Computed values

am-InGaZnO4, Zn atom (bonded to 4 O; to 5 O without the defect; 3.99 Å from the defect) at interstitial H (charge -1; as H on metal; nearest metals Ga at 1.6 Å, Zn at 1.8 Å, Zn at 2.9 Å, Zn at 3.2 Å and Zn at 3.3 Å)
functional: r2SCAN meta-GGA
remark: such values missed their lab check; a learned potential made the glass; the structure isn't a minimum in HSE06; usually not the lowest form at this charge
⁶⁷Zn quadrupolar coupling constant C_Q: 19.3 MHz
asymmetry parameter of the nuclear quadrupole interaction: 0.21

a-InGaZnO (In:Ga:Zn = 1:3:6), Zn atom (bonded to 3 O; to 4 O without the defect; 1.75 Å from the defect) at an O vacancy (charge 0; the missing O was bonded to 1 In and 2 Zn; nearest metals Zn at 1.6 Å, Zn at 1.7 Å, In at 1.9 Å, Zn at 3.0 Å and Zn at 3.0 Å)
functional: HSE06 on r²SCAN geometries
remark: such values missed their lab check; a learned potential made the glass; the sign means little, as η is near 1
⁶⁷Zn quadrupolar coupling constant C_Q: -14.2 MHz

amorphous In-Ga-Zn oxide (In:Ga:Zn = 2:1:1), Zn atom (bonded to 5 O; 2.78 Å from the defect) at an O vacancy holding two H (charge +2; as one H on metal and a hydroxyl; the missing O was bonded to 4 In; nearest metals In at 2.0 Å, In at 2.3 Å, In at 2.4 Å, In at 2.7 Å and In at 3.6 Å)
functional: LAK on r²SCAN geometries
remark: such values missed their lab check; a learned potential made the glass
⁶⁷Zn quadrupolar coupling constant C_Q: 14.1 MHz

indium zinc oxide (amorphous, 1 In per 5 Zn), Zn atom (bonded to 4 O; 3.32 Å from the defect) at an O vacancy holding one H (charge +1; as H on metal; the missing O was bonded to 1 In and 4 Zn; nearest metals Zn at 1.8 Å, Zn at 2.2 Å, In at 2.2 Å, Zn at 2.6 Å and Zn at 2.7 Å)
functional: LAK on r²SCAN geometries
remark: such values missed their lab check; a learned potential made the glass
⁶⁷Zn quadrupolar coupling constant C_Q: -10.2 MHz

gallium zinc oxide (amorphous, 1 Ga per 2 Zn), Zn atom (bonded to 5 O at 1.90 to 2.40 Å), quenched, defect-free, sample ID 1
functional: LAK on r²SCAN geometries
remark: such values missed their lab check; a learned potential made the glass
⁶⁷Zn quadrupolar coupling constant C_Q: -22.7 MHz

a-InGaZnO (In:Ga:Zn = 1:2:1), Zn atom (bonded to 5 O; 3.79 Å from the defect) at an O vacancy holding one H (charge -1; as H on metal; the missing O was bonded to 3 In and 1 Ga; nearest metals Ga at 2.3 Å, In at 2.3 Å, In at 2.4 Å, In at 2.5 Å and Zn at 3.1 Å)
functional: HSE06 on r²SCAN geometries
remark: such values missed their lab check; a learned potential made the glass; it may ionize in a larger cell; metals trap two of the electrons, and in HSE06 such forms are almost never as stable as charge +1; includes a lasting rearrangement of the glass
⁶⁷Zn quadrupolar coupling constant C_Q: 22.0 MHz

indium zinc oxide (amorphous, 1 In per 1 Zn), Zn atom (bonded to 4 O; 3.24 Å from the defect) at an O vacancy (charge +2; the missing O was bonded to 2 In and 2 Zn; nearest metals Zn at 2.3 Å, In at 2.5 Å, In at 2.7 Å, Zn at 3.1 Å and Zn at 3.2 Å)
functional: r2SCAN meta-GGA
remark: such values missed their lab check; a learned potential made the glass
⁶⁷Zn quadrupolar coupling constant C_Q: 29.9 MHz
asymmetry parameter of the nuclear quadrupole interaction: 0.29

a-InGaZnO (In:Ga:Zn = 1:1:4), Zn atom (bonded to 5 O; 3.11 Å from the defect) at an O vacancy (charge +2; the missing O was bonded to 1 Ga and 3 Zn; nearest metals Zn at 2.2 Å, Zn at 2.4 Å, Ga at 2.4 Å, Zn at 2.6 Å and Ga at 3.1 Å)
functional: r2SCAN meta-GGA
remark: such values missed their lab check; a learned potential made the glass
⁶⁷Zn quadrupolar coupling constant C_Q: -6.5 MHz
asymmetry parameter of the nuclear quadrupole interaction: 0.56